B-type Sc₂O₃ (No. 12), free carriers (electrons); HSE06+SOC; Seebeck coefficient α for a doping density of 1e+18/cm³ at 600 K: -676 μV/K; Seebeck coefficient α for a doping density of 1e+19/cm³ at 600 K: -478 μV/K; Seebeck coefficient α for a doping density of 1e+20/cm³ at 600 K: -286 μV/K; Seebeck coefficient α for a doping density of 1e+21/cm³ at 600 K: -127 μV/K
Ca2SiB2O7 (P-421m), electrons; HSE06+SOC; Seebeck coefficient α for a doping density of 1e+18/cm³ at 600 K: -511 μV/K; Seebeck coefficient α for a doping density of 1e+19/cm³ at 600 K: -315 μV/K; Seebeck coefficient α for a doping density of 1e+20/cm³ at 600 K: -138 μV/K; Seebeck coefficient α for a doping density of 1e+21/cm³ at 600 K: -40 μV/K
YCo3O6 (C2/m), electrons; r²SCAN+U+SOC; Seebeck coefficient α for a doping density of 1e+18/cm³ at 600 K: -788 μV/K; Seebeck coefficient α for a doping density of 1e+19/cm³ at 600 K: -590 μV/K; Seebeck coefficient α for a doping density of 1e+20/cm³ at 600 K: -393 μV/K; Seebeck coefficient α for a doping density of 1e+21/cm³ at 600 K: -205 μV/K
orthorhombic Ba₂Sn (No. 62), holes in the valence band; HSE06+SOC; Seebeck coefficient α for a doping density of 1e+18/cm³ at 600 K: 219 μV/K; Seebeck coefficient α for a doping density of 1e+19/cm³ at 600 K: 314 μV/K; Seebeck coefficient α for a doping density of 1e+20/cm³ at 600 K: 154 μV/K; Seebeck coefficient α for a doping density of 1e+21/cm³ at 600 K: 74 μV/K
hexagonal WTe₂ (No. 187), holes in the valence band; HSE06+SOC; Seebeck coefficient α for a doping density of 1e+18/cm³ at 600 K: 543 μV/K; Seebeck coefficient α for a doping density of 1e+19/cm³ at 600 K: 346 μV/K; Seebeck coefficient α for a doping density of 1e+20/cm³ at 600 K: 158 μV/K; Seebeck coefficient α for a doping density of 1e+21/cm³ at 600 K: 48 μV/K
monoclinic Al(OH)₂Cl·2H₂O (No. 15), holes in the valence band; r²SCAN+SOC (remark: The holes are so heavy that they may hop rather than move in bands, which the calculation assumes); Seebeck coefficient α for a doping density of 1e+18/cm³ at 600 K: 828 μV/K; Seebeck coefficient α for a doping density of 1e+19/cm³ at 600 K: 630 μV/K; Seebeck coefficient α for a doping density of 1e+20/cm³ at 600 K: 431 μV/K; Seebeck coefficient α for a doping density of 1e+21/cm³ at 600 K: 229 μV/K
rhombohedral ZnAlPSe (No. 160), free carriers (electrons); r²SCAN+SOC; Seebeck coefficient α for a doping density of 1e+18/cm³ at 600 K: -569 μV/K; Seebeck coefficient α for a doping density of 1e+19/cm³ at 600 K: -372 μV/K; Seebeck coefficient α for a doping density of 1e+20/cm³ at 600 K: -188 μV/K; Seebeck coefficient α for a doping density of 1e+21/cm³ at 600 K: -71 μV/K
triclinic AuSeO₃ (No. 2), holes in the valence band; HSE06+SOC; Seebeck coefficient α for a doping density of 1e+18/cm³ at 600 K: 732 μV/K; Seebeck coefficient α for a doping density of 1e+19/cm³ at 600 K: 534 μV/K; Seebeck coefficient α for a doping density of 1e+20/cm³ at 600 K: 336 μV/K; Seebeck coefficient α for a doping density of 1e+21/cm³ at 600 K: 144 μV/K
In2S3 (I41md), electrons; HSE06+SOC; Seebeck coefficient α for a doping density of 1e+18/cm³ at 600 K: -431 μV/K; Seebeck coefficient α for a doping density of 1e+19/cm³ at 600 K: -239 μV/K; Seebeck coefficient α for a doping density of 1e+20/cm³ at 600 K: -86 μV/K
cubic Be₄TeO₇ (No. 216), holes in the valence band; HSE06+SOC; Seebeck coefficient α for a doping density of 1e+18/cm³ at 600 K: 813 μV/K; Seebeck coefficient α for a doping density of 1e+19/cm³ at 600 K: 614 μV/K; Seebeck coefficient α for a doping density of 1e+20/cm³ at 600 K: 416 μV/K; Seebeck coefficient α for a doping density of 1e+21/cm³ at 600 K: 222 μV/K
Ag2SnSiTe4 (Fmm2), electrons; HSE06+SOC; Seebeck coefficient α for a doping density of 1e+18/cm³ at 600 K: -401 μV/K; Seebeck coefficient α for a doping density of 1e+19/cm³ at 600 K: -215 μV/K; Seebeck coefficient α for a doping density of 1e+20/cm³ at 600 K: -104 μV/K
Dion–Jacobson CsNdTa₂O₇ (No. 123), holes in the valence band; r²SCAN+SOC; Seebeck coefficient α for a doping density of 1e+18/cm³ at 600 K: 764 μV/K; Seebeck coefficient α for a doping density of 1e+19/cm³ at 600 K: 566 μV/K; Seebeck coefficient α for a doping density of 1e+20/cm³ at 600 K: 368 μV/K; Seebeck coefficient α for a doping density of 1e+21/cm³ at 600 K: 179 μV/K
orthorhombic TaSbO₄ (No. 52), holes in the valence band; r²SCAN+SOC; Seebeck coefficient α for a doping density of 1e+18/cm³ at 600 K: 765 μV/K; Seebeck coefficient α for a doping density of 1e+19/cm³ at 600 K: 566 μV/K; Seebeck coefficient α for a doping density of 1e+20/cm³ at 600 K: 368 μV/K; Seebeck coefficient α for a doping density of 1e+21/cm³ at 600 K: 172 μV/K
tetragonal ordered Ba₀.₅Ca₀.₅Te₂ (No. 125), holes in the valence band; r²SCAN+SOC (remark: The undoped crystal's own electrons and holes change the coefficient by 10 μV/K or more up to 10¹⁹ per cm³ at 600 K and up to 10¹⁹ at 900 K, and the second set's often at heavier doping and lower temperature too. Those values, of which some even have their sign reversed, hang on the gap, and on giving electrons and holes the same relaxation time. r2SCAN usually makes a gap too narrow. HSE06 gives these bands a gap of 0.80 eV); Seebeck coefficient α for a doping density of 1e+18/cm³ at 600 K: 179 μV/K; Seebeck coefficient α for a doping density of 1e+19/cm³ at 600 K: 294 μV/K; Seebeck coefficient α for a doping density of 1e+20/cm³ at 600 K: 130 μV/K
monoclinic ordered Mg₀.₅Hg₀.₅S (No. 8), free carriers (electrons); HSE06+SOC; Seebeck coefficient α for a doping density of 1e+18/cm³ at 600 K: -386 μV/K; Seebeck coefficient α for a doping density of 1e+19/cm³ at 600 K: -198 μV/K; Seebeck coefficient α for a doping density of 1e+20/cm³ at 600 K: -65 μV/K
Ba6BiP3 (P21/m), holes; r²SCAN+SOC (remark: The undoped crystal's own electrons and holes change the coefficient by 10 μV/K or more up to 10¹⁸ per cm³ at 600 K and up to 10¹⁹ at 900 K, and the second set's often at heavier doping and lower temperature too. Those values hang on the gap, and on giving electrons and holes the same relaxation time. r2SCAN usually makes a gap too narrow. HSE06 gives these bands a gap of 0.78 eV); Seebeck coefficient α for a doping density of 1e+18/cm³ at 600 K: 470 μV/K; Seebeck coefficient α for a doping density of 1e+19/cm³ at 600 K: 374 μV/K; Seebeck coefficient α for a doping density of 1e+20/cm³ at 600 K: 184 μV/K; Seebeck coefficient α for a doping density of 1e+21/cm³ at 600 K: 15 μV/K
rhombohedral ZnTi(SO₄)₃ (No. 161), free carriers (electrons); HSE06+SOC; Seebeck coefficient α for a doping density of 1e+18/cm³ at 600 K: -777 μV/K; Seebeck coefficient α for a doping density of 1e+19/cm³ at 600 K: -579 μV/K; Seebeck coefficient α for a doping density of 1e+20/cm³ at 600 K: -380 μV/K; Seebeck coefficient α for a doping density of 1e+21/cm³ at 600 K: -180 μV/K
4M-YSeF, free carriers (electrons); HSE06+SOC; Seebeck coefficient α for a doping density of 1e+18/cm³ at 600 K: -663 μV/K; Seebeck coefficient α for a doping density of 1e+19/cm³ at 600 K: -465 μV/K; Seebeck coefficient α for a doping density of 1e+20/cm³ at 600 K: -270 μV/K; Seebeck coefficient α for a doping density of 1e+21/cm³ at 600 K: -90 μV/K
LaSc3S6 (P21/m), holes; HSE06+SOC; Seebeck coefficient α for a doping density of 1e+18/cm³ at 600 K: 533 μV/K; Seebeck coefficient α for a doping density of 1e+19/cm³ at 600 K: 336 μV/K; Seebeck coefficient α for a doping density of 1e+20/cm³ at 600 K: 152 μV/K; Seebeck coefficient α for a doping density of 1e+21/cm³ at 600 K: 27 μV/K
monoclinic Ba₂MgO₃ (No. 15), free carriers (electrons); r²SCAN+SOC; Seebeck coefficient α for a doping density of 1e+18/cm³ at 600 K: -689 μV/K; Seebeck coefficient α for a doping density of 1e+19/cm³ at 600 K: -490 μV/K; Seebeck coefficient α for a doping density of 1e+20/cm³ at 600 K: -294 μV/K; Seebeck coefficient α for a doping density of 1e+21/cm³ at 600 K: -110 μV/K
orthorhombic BeSiAsP (No. 24), holes in the valence band; r²SCAN+SOC; Seebeck coefficient α for a doping density of 1e+18/cm³ at 600 K: 600 μV/K; Seebeck coefficient α for a doping density of 1e+19/cm³ at 600 K: 404 μV/K; Seebeck coefficient α for a doping density of 1e+20/cm³ at 600 K: 220 μV/K; Seebeck coefficient α for a doping density of 1e+21/cm³ at 600 K: 83 μV/K
tetragonal BaPd₂P₄ (No. 139), free carriers (electrons); r²SCAN+SOC (remark: The undoped crystal's own electrons and holes change the coefficient by 10 μV/K or more up to 10²¹ per cm³ at 300 K, up to 10²¹ at 600 K and up to 10²¹ at 900 K, and the second set's often at heavier doping and lower temperature too. Those values, of which some even have their sign reversed, hang on the overlap, and on giving electrons and holes the same relaxation time. r2SCAN can close a real gap. HSE06 gives these bands no gap); Seebeck coefficient α for a doping density of 1e+18/cm³ at 600 K: 32 μV/K; Seebeck coefficient α for a doping density of 1e+19/cm³ at 600 K: 32 μV/K; Seebeck coefficient α for a doping density of 1e+20/cm³ at 600 K: 32 μV/K; Seebeck coefficient α for a doping density of 1e+21/cm³ at 600 K: 10 μV/K
monoclinic Y₂Ti₄O₁₁ (No. 15), free carriers (electrons); r²SCAN+SOC (remark: The electrons are so heavy that they may hop rather than move in bands, which the calculation assumes); Seebeck coefficient α for a doping density of 1e+18/cm³ at 600 K: -808 μV/K; Seebeck coefficient α for a doping density of 1e+19/cm³ at 600 K: -609 μV/K; Seebeck coefficient α for a doping density of 1e+20/cm³ at 600 K: -411 μV/K; Seebeck coefficient α for a doping density of 1e+21/cm³ at 600 K: -210 μV/K
half-Heusler LiZnAs (No. 216), free carriers (electrons); HSE06+SOC; Seebeck coefficient α for a doping density of 1e+18/cm³ at 600 K: -516 μV/K; Seebeck coefficient α for a doping density of 1e+19/cm³ at 600 K: -323 μV/K; Seebeck coefficient α for a doping density of 1e+20/cm³ at 600 K: -152 μV/K